Computed values

When C substituting for N (next to 3 Zr) in Zr3Si3N8 [R3] (1 in 16) is calculated with LDA (remark: doubtful: it includes the strain energy of another functional's geometry), the substitution energy is 4.87 eV.
We ran PBEsol on ordered InTa0.5Nb0.5O4 [P2] and found that its polycrystalline P-wave velocity is 6.099 km s⁻¹, its S-wave velocity of the polycrystalline material is 3.073 km s⁻¹ and its Debye temperature (elastic) is 447.1 K.
We ran r²SCAN on ordered In0.25Al0.75Sb(11-20) [R3m] (6.6 Å film) and found that its calculated energy gap is 0.34 eV.
When CdCsAs(100) [P4/nmm] (11.5 Å film) is calculated with r²SCAN, the γ_surf is 0.38 J/m2.